According to PBEsol+DMFT, the (100) surface of YMnNiGe2 (space group I-4m2) (4.0 Å film) has a maximum long-time d-shell magnetic moment in the paramagnetic phase of 3.723 μB and a largest unscreened (instantaneous) d-shell local moment of 3.830 μB.

According to PBEsol+DMFT, Mn2As2Se5S3 (space group P1) has a maximum long-time d-shell magnetic moment in the paramagnetic phase of 2.728 μB and a largest unscreened (instantaneous) d-shell local moment of 3.059 μB.

At the PBEsol+DMFT level, the (10-10) surface of LaRuIn (space group P-62m) (12.9 Å film) shows a maximum long-time d-shell magnetic moment in the paramagnetic phase of 0.106 μB, a largest unscreened (instantaneous) d-shell local moment of 1.506 μB and a QP mass enhancement of 1.101.

According to PBEsol+DMFT, the (010) surface of silver cobalt nickel fluoride AgCo2NiF8 (space group Cmmm) (10.2 Å film) (remark: not the ground state) has a maximum long-time d-shell magnetic moment in the paramagnetic phase of 2.907 μB and a largest unscreened (instantaneous) d-shell local moment of 2.923 μB.

At the PBEsol+DMFT level, a neutral vacancy on the Bi sublattice in barium copper bismuth oxide Ba2Cu3BiO6 (space group P4/mmm) (48-atom cell) shows a maximum long-time d-shell magnetic moment in the paramagnetic phase of 0.437 μB and a largest unscreened (instantaneous) d-shell local moment of 0.866 μB.

According to PBEsol+DMFT, Fe3Pt6MnNi2 (space group C2/m) (remark: not the ground state) has a maximum long-time d-shell magnetic moment in the paramagnetic phase of 3.804 μB and a largest unscreened (instantaneous) d-shell local moment of 3.929 μB.

According to PBEsol+DMFT, the rubidium chromium chloride RbCrCl3 (space group C2/c) (remark: not the ground state) has a maximum long-time d-shell magnetic moment in the paramagnetic phase of 3.943 μB and a largest unscreened (instantaneous) d-shell local moment of 3.995 μB.

At the PBEsol+DMFT level, KCrS2 (space group R3m) shows a maximum long-time d-shell magnetic moment in the paramagnetic phase of 3.171 μB and a largest unscreened (instantaneous) d-shell local moment of 3.369 μB.

According to PBEsol+DMFT, the tantalum niobium vanadium nitride Ta2NbV3N6 (space group P-6) has a maximum long-time d-shell magnetic moment in the paramagnetic phase of 0.149 μB and a largest unscreened (instantaneous) d-shell local moment of 1.734 μB.

At the PBEsol+DMFT level, the (001) surface of zinc vanadium oxide ZnVO3 (space group P-1) (5.0 Å film) shows a maximum long-time d-shell magnetic moment in the paramagnetic phase of 1.000 μB and a largest unscreened (instantaneous) d-shell local moment of 1.591 μB.

At the PBEsol+DMFT level, the scandium bismuth iron oxide ScBiFe2O6 (space group Amm2) (remark: not the ground state) shows a maximum long-time d-shell magnetic moment in the paramagnetic phase of 4.683 μB and a largest unscreened (instantaneous) d-shell local moment of 4.713 μB.

At the PBEsol+DMFT level, the (110) surface of ScFeIrRh intermetallic (space group F-43m) (6.5 Å film) shows a maximum long-time d-shell magnetic moment in the paramagnetic phase of 2.832 μB and a largest unscreened (instantaneous) d-shell local moment of 2.986 μB.

According to PBEsol+DMFT, MoCaSiO5 (space group C2/c) has a maximum long-time d-shell magnetic moment in the paramagnetic phase of 1.641 μB and a largest unscreened (instantaneous) d-shell local moment of 2.125 μB.

At the PBEsol+DMFT level, MnCo2Ge (space group Fm-3m) shows a maximum long-time d-shell magnetic moment in the paramagnetic phase of 3.366 μB and a largest unscreened (instantaneous) d-shell local moment of 3.553 μB.

According to PBEsol+DMFT, the calcium ruthenium oxide Ca2Ru2O7 (space group I4_1/amd) has a maximum long-time d-shell magnetic moment in the paramagnetic phase of 1.665 μB and a largest unscreened (instantaneous) d-shell local moment of 2.229 μB.

At the PBEsol+DMFT level, a neutral Pt vacancy (next to 4 Ni and 8 Pt) in Pt4NiAu (space group P4/mmm) (24-atom cell) shows a maximum long-time d-shell magnetic moment in the paramagnetic phase of 0.363 μB and a largest unscreened (instantaneous) d-shell local moment of 1.035 μB.